mBEEF run on GeSi5(010) (space group P21/m, monoclinic), hydrogen-terminated film, 3.9 Å thick (remark: doubtful: it includes the strain energy of another functional's geometry) finished: E_surf with the bulk solid and H2 molecules as reference states = 0.080 J/m²
LDA run on Ge3Sn(100) (space group C2, monoclinic), hydrogen-terminated film, 16.7 Å thick (remark: doubtful: it includes the strain energy of another functional's geometry) finished: E_surf with the bulk solid and H2 molecules as reference states = 0.242 J/m²
r²SCAN+SOC run on SiSn(001) (space group Fmmm, orthorhombic), hydrogen-terminated film, 5.5 Å thick (remark: doubtful: it includes the strain energy of another functional's geometry) finished: E_surf with the bulk solid and H2 molecules as reference states = 0.822 J/m²